Ni2 Si2 Y1 in I4/mmm, +1.6% [100] uniaxial strain, lateral dimensions fixed | PBEsol | mean nearest-neighbour distance: 2.437 Å | shortest Y–neighbor distance in the first coordination shell: 3.050 Å | longest Y bond length in the first coordination shell: 3.103 Å
Al2 B1 N4 Y1 in Pm, cell parameters taken from ScAl₂BN₄ | PBE | mean nearest-neighbour distance: 1.732 Å | mean distance d_avg of the 4 nearest atoms from the Y site: 2.139 Å
ordered Ba₀.₅Sr₀.₅RuO₃ in Amm2, [001]–[010] shear strain: +4.5% | PBEsol | mean nearest-neighbour distance: 2.098 Å | shortest Ba–neighbor distance in the first coordination shell: 2.625 Å | longest Ba bond length in the first coordination shell: 2.769 Å
ordered W₀.₅Mo₀.₅SeTe in P3m1, [112̄0]–[0001] shear strain: +4.5% | PBE+D3(BJ) | mean nearest-neighbour distance: 2.595 Å | shortest Se–neighbor distance in the first coordination shell: 2.534 Å | longest Se bond length in the first coordination shell: 2.551 Å
K2 Se5 Sn2 in C2/c, +2% biaxial (010) strain at constant perpendicular cell length | PBEsol | mean nearest-neighbour distance: 2.741 Å | shortest K–neighbor distance in the first coordination shell: 3.303 Å | longest K bond length in the first coordination shell: 4.244 Å
O7 Sr3 Zr2 in I4/mmm, cell parameters taken from Sr₃Ru₂O₇ | PBE | mean nearest-neighbour distance: 2.124 Å | mean distance d_avg of the 6 nearest atoms from the Zr site: 2.011 Å
Au2 Bi1 Co1 In1 in P3m1, cell parameters taken from CoAu₂InSb | PBE | mean nearest-neighbour distance: 2.767 Å | mean distance d_avg of the 11 nearest atoms from the Bi site: 3.177 Å
ordered Sc₀.₅Al₀.₅N in P6̄m2, cell parameters taken from InAlN₂ | LDA | mean nearest-neighbour distance: 2.034 Å | mean distance d_avg of the 5 nearest atoms from the Sc site: 2.132 Å
Cd2 Mg1 S2 Se1 in P3m1, cell parameters taken from MgZn₂S₂Se | PBE | mean nearest-neighbour distance: 2.399 Å | mean distance d_avg of the 4 nearest atoms from the Cd site: 2.451 Å
ordered Hg₀.₅Cd₀.₅Se₀.₅Te₀.₅ in P3m1, cell parameters taken from HgZnSeTe | PBEsol | mean nearest-neighbour distance: 2.607 Å | mean distance d_avg of the 4 nearest atoms from the Cd site: 2.613 Å
B1 In1 N4 Sc2 in Cm, cell parameters taken from InGa₂BN₄ | PBE | mean nearest-neighbour distance: 1.790 Å | mean distance d_avg of the 4 nearest atoms from the Sc site: 2.035 Å
Al1 Ti1 in P6̄m2, +1.6% biaxial (112̄0) strain at constant perpendicular cell length | PBE | mean nearest-neighbour distance: 2.880 Å | shortest Ti–neighbor distance in the first coordination shell: 2.880 Å | longest Ti bond length in the first coordination shell: 2.915 Å
Ca1 Hf1 O2 in R3m, cell parameters taken from SrHfO₂ | PBEsol | mean nearest-neighbour distance: 2.108 Å | mean distance d_avg of the 3 nearest atoms from the Ca site: 2.348 Å
O4 S1 Sn1, 2D form, biaxially strained in plane by +0.5% | PBEsol | mean nearest-neighbour distance: 1.603 Å | geometric thickness (center to center of the outermost atoms): 4.800 Å | shortest Sn–neighbor distance in the first coordination shell: 2.177 Å | longest Sn bond length in the first coordination shell: 2.185 Å
F3 Ti1, 2D form, biaxially strained in plane by +2% | r2SCAN | mean nearest-neighbour distance: 2.001 Å | geometric thickness (center to center of the outermost atoms): 2.011 Å | shortest F–neighbor distance in the first coordination shell: 2.001 Å | longest F bond length in the first coordination shell: 2.001 Å
HfZr2TiO8 in C222, +3.6% biaxial strain in the (001) plane, other dimensions held | PBEsol | mean nearest-neighbour distance: 2.053 Å | shortest O–neighbor distance in the first coordination shell: 2.006 Å | longest O bond length in the first coordination shell: 2.205 Å